Calculated properties

compound; symmetry; system; functional; remark; electron effective mass [m_e]
SiGe; Pm; uniaxially strained by -1.6% along [010]; PW91; doubtful: the gap is so narrow that the bands may be inverted; 0.39
hafnium silicate; F-43m; -; DFT-r2SCAN; -; 0.64
Li8HfO6; R-3; -1% (0001) biaxial strain; DFT-PBEsol; doubtful; 1.53
LuAlO3; R-3; on the lattice of ScAlO3; WC; -; 0.68
wurtzite aluminum nitride; -; uniaxial strain ∥ [0001]: +2%, transverse dimensions constant; DFT-PBE; -; 0.29
AlBN2; Pmm2; pressurized to 2 GPa; rev-vdW-DF2; -; 0.46
ScGe2SbS5; P3m1; -; DFT-PBE; doubtful; 0.76
SiGe3O8; C2; -; DFT-PBEsol; -; 0.50
RbInTi2O6; I-42m; pressurized to 4 GPa; DFT-PBE; -; 0.47
MoSSe; P-6m2; +1% (0001) biaxial strain; GLLB-SC; -; 0.62
Li2TaNbO6; R3; strained +4.5% in shear between [1-100] and [11-20]; DFT-PBE; -; 0.95
MgCdTi2O6; R3; uniaxially strained by -1.2% along [1-100]; DFT-PBE; doubtful; 2.72